{"formula": "clean Ta(110)", "case": "etch step CF4(g) → CF (on 3 Ta) + 3 F (each on 3 Ta) (CF4 breaking its C-F bond), cell area 1.23 nm²", "xc": "r2SCAN+rVV10", "zero-point correction to the activation barrier from the adsorbed state [eV]": -0.07, "ZPE correction to the transition-state energy (vs. separated reactants) [eV]": -0.06, "ZPE contribution to the adsorption energy of the unreacted adsorbed state [eV]": 0.01, "zero-point vibrational energy correction to the reaction energy, separated reactants to product [eV]": -0.16}
{"formula": "Ti(N(CH3)2)2Cl2 adsorbed on Al-terminated γ-TiAl(110) precovered with 19.0 Ti per nm²", "case": "1.37 nm² cell", "xc": "rev-vdW-DF2", "remark": "the surface itself rearranges; the layer rearranges into a lower form than its reference; an adsorbed state may be short-lived; it may split as it lands", "d_C–N of the adsorbed species [angstrom]": 1.47, "d_Ti–Cl of the adsorbed species [angstrom]": 2.59}
{"formula": "bromine-passivated Ge(100)-2×1 surface with one bromine atom on each dimer atom", "case": "etch step (*Ge)2(*GeBr)GeBr + H2O(g) → (*Ge)2(*GeBr)Ge(OH) + HBr(g) (H2O replacing Br), in-plane cell area of 1.28 nm²", "xc": "RPBE//r2SCAN+rVV10", "remark": "not checked against measurements", "pre-reaction adsorption energy (negative = favorable) [eV]": 0.17, "energy of the separated products relative to the separated reactants [eV]": 0.54, "ΔE (separated reactants → adsorbed products) [eV]": 0.52, "desorption energy E_des of the volatile product [eV]": 0.02}
{"formula": "GaMe3 adsorbed on AlN(0001), with OH on three in four of the top Al atoms and H2O on the rest", "case": "non-dissociative adsorption, θ = 1.00 nm⁻²", "xc": "r2SCAN+rVV10", "remark": "not checked against measurements; the slab has an unscreened polarization field; the surface is metastable, as it has a lower form; a bond of the surface opens", "E_ad (negative values indicate attraction to the surface) [eV]": -0.88}
{"formula": "vacant O site with F introduced at the defect near the boundary between HfO2 and (001)-oriented Si", "case": "2.7 Å into the amorphous HfO2 from interface 1, the upper (001) face of silicon against HfO2", "xc": "HSE06", "remark": "one site in one model; a nearby site is lower; a lower state of another sort isn't counted; a lower structure may be missing; not checked against measurements", "binding energy of F relative to an interstitial F 6.0 Å into the amorphous HfO2, E_F at the valence-band maximum of Si (positive = bound) [eV]": 1.63, "E_b,F (positive if bound) w.r.t. interstitial F 6.0 Å into amorphous HfO2 at mid-gap E_F of Si [eV]": 1.63, "E_b,F (positive if bound) w.r.t. interstitial F 6.0 Å into amorphous HfO2 at E_F = E_C(Si) [eV]": 1.63}
{"formula": "clean Rh(111)", "case": "band of the antisymmetric Co-C stretch of CH bonded to two C and Co (2 modes per cell) at the reacting site after the step CoCp(CO)2 → Co(C5H5)(CO)* + CO*, simulation cell of 1.0 nm²", "xc": "r2SCAN+rVV10", "remark": "not checked against measurements; the product may have lower forms", "absolute IR intensity A per cell (E-field perpendicular to the surface) [km/mol]": 0.2}
{"formula": "cubic yttrium oxide", "case": "Zr dopant on an Y site (ZrY), charge 0, spin 1/2, on the Y site with 6 O at a mean 2.28 Å, about C3 symmetry, nucleus: O with 1 Zr at 2.17 Å and 3 Y at 2.26 to 2.32 Å, 2.17 Å from the atom with the most spin, mean of 3 alike", "xc": "r2SCAN on HSE06 geometries", "remark": "in a test radical the isotropic part was over 25% off the all-electron value", "¹⁷O A_iso [MHz]": -10.3, "¹⁷O dipolar hyperfine coupling T (A∥ = a_iso + 2T) [MHz]": -3.83}
{"formula": "a-Al2O3 functionalized with OH at 7.2 groups/nm²", "case": "C atom (bonded to H, O and 2 C; one of 4 alike) of intact adsorbed Hf(OiPr)4, coverage 0.45 × 10¹⁴ cm⁻²", "xc": "r2SCAN+rVV10", "remark": "one small patch, and a learned potential made the glass; the surface is metastable, as it has a lower form", "d_C-H [angstrom]": 1.10, "d_C-O [angstrom]": 1.41, "C–C bond length [angstrom]": 1.52, "vertical distance above the highest heavy atom of the adsorbate-free surface [angstrom]": 0.6}
{"formula": "SiO2(101) (α-cristobalite, 4.9 single silanols/nm²)", "case": "band of the Si-O stretch of OH bonded to Si (mixed with the motion of the slab's own bonds; 2 modes per cell) at the reacting site after the step O-H* + Si(nPr)Cl3 → O-Si(nPr)Cl2* + HCl, simulation cell of 1.6 nm²", "xc": "rev-vdW-DF2", "remark": "such values missed their lab check in r2SCAN+rVV10; the product may have lower forms", "intensity-weighted centroid of the harmonic frequencies [1/cm]": 948}
{"formula": "amorphous GeSe2", "case": "reaction Se-Se + CH3OH → Se-OCH3 + H-Se of one molecule with one Se-Se bond, at one 2.34 Å bond picked as typical, with the attacked Se bonded to 1 Se and 1 Ge, and the leaving Se to 1 Se and 1 Ge at an angle of 98° to the bond", "xc": "rev-vdW-DF2 on r2SCAN+rVV10 geometries", "remark": "barely checked against measurements; a learned potential made the glass; other bonds change too; probably about 0.2 eV too low, to judge by coupled cluster on molecules; counted from a lower form of the glass", "saddle-point energy (isolated molecule + pristine glass taken as zero) [eV]": 1.60}
{"formula": "monoclinic hafnium oxide", "sg": "P21/c, No. 14", "case": "Si dopant on a Hf site neighboring a W dopant on a Hf site (SiHf–WHf), -1 charge state, S = 1/2, symmetry close to C1", "xc": "r2SCAN on HSE06 geometries", "remark": "may be spin-contaminated", "summed spin population Σρ(Hf) [electrons]": 0.04, "summed spin population Σρ(O) [electrons]": 0.11, "summed spin population Σρ(Si) [electrons]": -0.60, "summed spin population Σρ(W) [electrons]": 1.46}
{"formula": "Si on Ti's site in a stack of amorphous HfO2 between TiN(001) electrodes", "case": "interface 1, first electrode layer from the oxide, 5 nitrogen and 1 oxygen neighbours, N = 8.6×10¹³ cm⁻²", "xc": "PBEsol", "remark": "one site in one model", "Bader effective charge of the Si atom (negative = electrons gained) [e]": 2.96}
{"formula": "additional titanium atom in the amorphous W39Si23N38 matrix", "case": "starting positions at the largest voids, after relaxation, mean over sites", "xc": "r2SCAN", "remark": "not checked against measurements; a learned potential made the glass; an estimate, as the glass settled further at some sites; the glass settled further at some sites", "formation energy in the Ti-rich limit (bulk Ti reference) [eV]": -1.80}
{"formula": "clean Al(111)", "case": "reaction InMe3 → InMe2* + Me* (dissociative adsorption), surface supercell of 1.10 nm²", "xc": "r2SCAN+rVV10", "zero-point energy correction to the activation energy from the adsorbed state [eV]": -0.01, "ZPE correction to the transition state energy, referenced to the separated reactants [eV]": 0.01, "change in the pre-reaction adsorption energy on including ZPE [eV]": 0.02, "zero-point vibrational energy (ZPVE) correction to the reaction energy of the product relative to the separated reactants [eV]": 0.02}
{"formula": "substitutional N on an O site near the amorphous Al2O3/amorphous In3GaZn2O8 interface", "case": "in the amorphous In3GaZn2O8, 2.4 Å away from interface 1", "xc": "TASK", "remark": "one site in one model; the glass itself may hold the carrier; the same calculation in HSE06 missed its lab check", "(0/-1) charge transition level above the VBM of amorphous In3GaZn2O8 [eV]": 1.07}
{"formula": "the intermediate in the aqueous oxidation of the Si-Ge bond of SiH(GeH3)2-GeH3 (a cluster model of SiGe) by H2O2 with NH3", "case": "3 further explicit waters, etchant at 1 mol/L, its parts already together, multistep oxidation; at this point: adduct", "xc": "ωB97M-V/SMD//B3LYP-D4", "Si(central)–Ge(leaving) Wiberg index": 0.92, "partial charge on the central Si from IAO population analysis [e]": 0.46, "leaving Ge atom charge (IAO) [e]": 0.17, "Wiberg bond order (WBO) of the new silicon–oxygen bond": 0.36}